Sc2Al3B3N8 [No. 6], pressurized to 2 GPa / mBJ / hole mass (harmonic mean over directions) 1.425 m_e
chalcopyrite CdSnAs2 [I-42d] / DFT-PBEsol / shear modulus (Hill average) 23.80 GPa / Young's modulus (Hill average) 62.37 GPa / elastic constant C11 75.32 GPa / elastic constant C12 44.92 GPa / elastic constant C13 44.76 GPa / elastic constant C33 74.18 GPa; vs experiment: Young's modulus = 75.3 GPa